Calculated properties

Compound & Symmetry & Case & Theory & Remark & Result \\
\hline
H interstitial near the Si(001) interface with HfSiO$_{4}$ & - & 0.6 Å into the Si from interface 1, the upper (001) face of Si against HfSiO4, bonded to 1 O at charge +1, bonded to 2 Hf at charge -1 & HISS & one site in one model; a metastable level in HSE06; its depth differs with its charge; the same calculation in HSE06 missed its lab check & E(0/-1) − E$_{V}$, with E$_{V}$ of Si 0.46 eV \\
C on Ga's site with added H near the interface of Al2O3 on GaN(0001) & - & interface 1 (Al$_{2}$O$_{3}$ on Ga-polar GaN(0001)), 3.3 Å into the GaN & r2SCAN meta-GGA & one site in one model; shallow levels aren't counted; the passivant doesn't stay bonded at the defect; includes a wider rearrangement of the stack & energetically favoured charge state with E$_{F}$ at the top of the GaN valence band 4 e; q(E$_{F}$ = E$_{CBM}$), GaN 0.00 e \\
In-Ga-O in the amorphous phase (In:Ga at. ratio 3:1) & - & In atom (bonded to 5 O; to 6 O without the defect; 2.57 Å from the defect) at an O vacancy (charge 0; the missing O was bonded to 3 In; nearest metals In at 1.6 Å, In at 2.2 Å, In at 2.6 Å, In at 2.8 Å and Ga at 3.0 Å) & r2SCAN meta-GGA & such values missed their lab check, which had only other elements; a learned potential made the glass & ¹¹⁵In C_Q 242 MHz; electric field gradient asymmetry parameter 0.60 \\
H adatom on N-precovered, Si-terminated TaSi$_{2}$(10$\bar{1}$2) (7.9 N/nm²) & - & A = 1.53 nm² & rev-vdW-DF2 & the surface itself rearranges; the search may have missed a lower arrangement of the layer; may include a further rebuilding of the surface & minimum adsorbate–surface H–Si distance 1.49 Å \\
thermal ALD of ZrAl3 on Al-terminated D023-ZrAl3(110) from ZrI4, then Al(CH3)2Cl, then H2 & - & doses: 10 Pa for 2 s then 100 Pa for 10 s then 100 Pa for 10 s, with 5 s purges & a mean-field microkinetic model on optB88-vdW//rev-vdW-DF2 (worse than guessing on published processes) & this model missed its lab check; saturation is unsure, as dense layers rebuild the surface; no growth of ZrAl3, with solid C favoured; that may be false, as this functional puts deposition too far uphill & net number of Al atoms deposited per unit area per cycle at 300 °C -0.099 atoms/nm²; net number of Zr atoms deposited per unit area per cycle at 300 °C -0.033 atoms/nm² \\
amorphous InGaZnO$_{4}$ & - & O atom (bonded to 1 Ga and 2 Zn; 3.28 Å from the defect) at interstitial H (charge +1; as a hydroxyl; nearest metals In at 2.5 Å, Zn at 2.5 Å, Zn at 2.5 Å, Ga at 2.8 Å and Zn at 3.1 Å) & LAK on r²SCAN geometries & such values missed their lab check; a learned potential made the glass; the sign means little, as η is near 1 & ¹⁷O quadrupolar coupling constant C_Q 2.85 MHz \\
adsorbate-free Pd(111) & - & surface Pd atom (bonded to 9 Pd, and to C and Mo of the adsorbate; 0.1 Å above the adsorbate-free surface's top heavy atom) beside intact adsorbed Mo(CO)6, adsorbed at a surface density of 0.95 × 10¹⁴ per cm² & PBEsol ΔSCF on r²SCAN+rVV10 geometries & its lab check passed, but had no case like this; at best metastable, as a reacted form is lower & Pd 3d5/2 core-level binding energy relative to E$_{F}$ (calibrated against one experimental peak) 335.68 eV; Pd 3d5/2 CLS relative to the substrate component 0.60 eV \\
In-Zn-O in the amorphous phase (In:Zn at. ratio 2:1) & - & O atom (bonded to 3 In and 1 Zn; 2.87 Å from the defect) at an O vacancy (charge +2; the missing O was bonded to 2 In and 2 Zn; nearest metals Zn at 2.1 Å, In at 2.4 Å, Zn at 2.5 Å, In at 2.7 Å and In at 3.2 Å) & r2SCAN meta-GGA & such values missed their lab check; a learned potential made the glass & ¹⁷O quadrupolar coupling constant C_Q 3.27 MHz; electric field gradient asymmetry parameter 0.44 \\
H:Si(100)-2×1 with both atoms of every dimer singly terminated & - & reaction Si-H* + Al(OMe)3 → Si-Al(OMe)2* + MeOH (ligand exchange on a hydrogen-ended surface), simulation cell of area 1.18 nm² & RPBE//r²SCAN+rVV10 & not checked against measurements & ΔE‡ relative to the adsorbed reactants 0.81 eV; ΔE$_{TS}$ (vs. separated reactants) 1.14 eV; reverse barrier height measured from the adsorbed product state 0.73 eV; overall barrier height including desorption, max(E$_{j}$ − E$_{i}$) over all states i and later states j 1.14 eV \\
dissociation of [Fe(C$_{2}$H$_{5}$O$_{7}$P$_{2}$)(H$_{2}$O)$_{4}$]⁻ into [Fe(C$_{2}$H$_{4}$O$_{7}$P$_{2}$)(H$_{2}$O)$_{4}$]²⁻ and H⁺ in water & - & ligand, in any protonation state: 1-hydroxyethane-1,1-diphosphonate & r²SCAN-D4/SMD//B3LYP-D4 with 12 explicit outer waters & the same calculation in ωB97M-V/SMD missed its lab check; the method's mean absolute error on like measurements is 2.6 log units & pKa (25 °C) 4.3 \\
gaseous SnCl3(hfac) & - & name: trichloro(hexafluoroacetylacetonato)tin & G0W0@ωB97X-D3(BJ)//ωB97X-D3(BJ) & - & E$_{B}$ of occupied level 1 (numbered from the HOMO, degenerate levels grouped) 11.0 eV \\
surface reaction cyclo[C(CH$_{3}$)CH(SiI$_{2}$)CHCHCH](ads) → cyclo[C(CH$_{3}$)CH(SiI)CHCHCH](ads) + I(ads) on ScSi(010) with Sc/Si termination (cell with c < a < b) & - & - & RPBE//rev-vdW-DF2 & not checked against measurements; an adsorbate has partly split & surface reaction energy ΔE, each adsorbate in its own cell -0.38 eV \\
4H-SiC & P6$_{3}$mc & complex formed by silicon-site vanadium and carbon-site phosphorus, 4H polytype, charge +1, spin 1/2, on the quasi-cubic site of C and the quasi-cubic site of Si, about Cs symmetry, nucleus: Si with 4 C at 1.86 to 1.93 Å, 2.69 Å from the atom with the most spin, mean of 2 alike & r²SCAN on HSE06 geometries & - & spin density integrated over the atom's Voronoi cell 0.014 electrons \\
free-standing (11$\bar{2}$0) La$_{2}$O$_{3}$ slab (hexagonal, P-3m1) comprising 8 cation layers & - & indexing cell 3.9 Å × 3.9 Å × 6.1 Å, H$_{2}$O uptake of 4 per 41 Å² per side & r²SCAN+rVV10 & not checked against measurements; some molecules are loosely bound and turn easily; sensitive to the arrangement of H & Δd_1,2/d$_{bulk}$ (cation layers counted from the higher-vacuum-level face) 3.3 %; Δd_2,3/d$_{bulk}$ (cation layers counted from the higher-vacuum-level face) -0.6 %; Δd_3,4/d$_{bulk}$ (cation layers counted from the higher-vacuum-level face) 0.6 %; Δd_4,5/d$_{bulk}$ (cation layers counted from the higher-vacuum-level face) -0.5 %; Δd_5,6/d$_{bulk}$ (cation layers counted from the higher-vacuum-level face) 0.7 %; Δd_6,7/d$_{bulk}$ (cation layers counted from the higher-vacuum-level face) -0.6 % \\
a-In–Ga–Zn–O with cation ratio In:Ga:Zn = 1:3:6 & - & O atom (bonded to 1 In, 1 Ga and 2 Zn; 3.94 Å from the defect) at interstitial H (charge -1; as H on metal; nearest metals Zn at 1.7 Å, Zn at 1.7 Å, Zn at 3.1 Å, Zn at 3.1 Å and Zn at 3.3 Å) & r2SCAN meta-GGA & such values missed their lab check; a learned potential made the glass; usually not the lowest form at this charge & ¹⁷O quadrupolar coupling constant C_Q 2.29 MHz; electric field gradient asymmetry parameter 0.87 \\
H-terminated Si$_{0.5}$Ge$_{0.5}$(100)-(2×1) with one H per dimer atom & - & etch step H(g) → H (on the site's neighbour Ge), with the surface's Ge-Ge parted (the first reaction of H• near the Ge-Ge back bond of (*Ge)(*Si)GeH2; once the site has reacted with 1 H2), near the site: one Ge that starts bonded to Si at 2.39, Ge at 2.43, Ge at 2.44 and Ge at 2.45 Å, 1.22 nm² cell & r²SCAN+rVV10 & one random arrangement of the alloy & out-of-plane dipole change per cell with the reaction products still adsorbed (relative to the surface before reaction, positive outwards) -0.06 e Å \\
Ru at the Σ9 (111)/(-1-15)[1-10] asymmetric tilt grain boundary in fcc Cu & - & Cu-site substitution, solute areal density 1.0 nm⁻² & PBEsol + Landauer transport & the same calculation in r2SCAN missed its lab check on pure metals' clean boundaries; a lower structure may exist; may not be converged & RA_doped − RA_clean 0.134 fΩ m²; area-normalized resistance 0.278 fΩ m²; mean electron reflectivity seen from the (111) grain 23.2 %; mean electron reflectivity seen from the ($\bar{1}$$\bar{1}$5) grain 24.4 %; Landauer G/A 0.8561 ×10¹⁵ S/m² \\
a Si dangling bond (backed by three O) near the interface of SiO2 on Si0.75Ge0.25(001) strained to Si & - & 3.6 Å into the amorphous SiO2 from interface 2, total charge 0, reaction: Si• + H2O → Si-OH + H & r²SCAN+rVV10 & one path at one site in one model; the bonds that change differ from those named; the released atom ends up bonded, not free; more than one step, with one saddle converged; not checked against measurements & reverse activation energy 1.91 eV \\
reaction CoCp(CO)2* → Co(CO)2* + (Cp)* on Co/Si-terminated CoSi(100) precovered with 5.1 CH3 per nm² & - & A = 1.56 nm² & RPBE//rev-vdW-DF2 & DFT didn't follow the whole path & apparent activation energy relative to the gas-phase reactant 1.46 eV \\
monoclinic HfO2 & P21/c & Os on Hf's site, charge -3, spin 1/2, about C1 symmetry, nucleus: Hf with 7 O at 2.06 to 2.32 Å and 1 Os at 2.62 Å, 2.62 Å from the atom with the most spin & PBEsol on HSE06 geometries & hardly checked against measurements for such a metal; this charge is never the stable one; the isotropic part lacks core polarization & ¹⁷⁷Hf isotropic hyperfine parameter a$_{iso}$ -7.63 MHz; ¹⁷⁷Hf anisotropic hyperfine parameter b (A∥ = a + 2b) -0.54 MHz \\
NH$_{3}$* → NH$_{2}$* + H* on Ir(111) precovered with 7.8 CO/nm² & - & A = 1.03 nm² & rev-vdW-DF2 & the layer rearranges into a higher form than its reference, and a lower one may exist & breaking N-H bond distance at the TS 1.72 Å; ν‡ (magnitude of the imaginary frequency, fixed slab) 707 cm^-1; Bader charge on the adsorbate in the transition state (net) -0.10 e; ZPE difference between transition state and initial state -0.25 eV \\
ZnEt2 adsorbed on bare diamond(100), with symmetric dimers (2×1) & - & coverage 0.99 × 10¹⁴ cm⁻², molecular state & ωB97M-V//r²SCAN+rVV10 & the same calculation in r2SCAN+rVV10 missed its lab check; at best metastable, as a reacted form is lower in r2SCAN+rVV10 & adsorption energy E$_{ads}$ (negative = exothermic) -0.65 eV \\
Ge-doped AlAs (F-43m, 6.8×10²⁰ cm⁻³, 3.12% of As sites substituted) & - & periodically doped with neutral impurities, r2SCAN cell parameters from before doping, excluding SOC & LAK on r²SCAN geometries & not checked against measurements & E$_{VBM}$ − E$_{F}$ of the pure host at equal hole concentration with a homogeneous compensating background charge 0.146 eV \\
In-Ga-O in the amorphous phase (In:Ga at. ratio 1:2) & - & O atom (bonded to 1 In and 3 Ga; to 3 Ga without the defect; 2.43 Å from the defect) at interstitial H (charge -1; as H on metal; nearest metals Ga at 1.7 Å, In at 2.1 Å, Ga at 2.5 Å, Ga at 3.1 Å and Ga at 3.4 Å) & r2SCAN meta-GGA & such values missed their lab check; a learned potential made the glass; usually not the lowest form at this charge & ¹⁷O quadrupolar coupling constant C_Q 3.06 MHz; electric field gradient asymmetry parameter 0.89 \\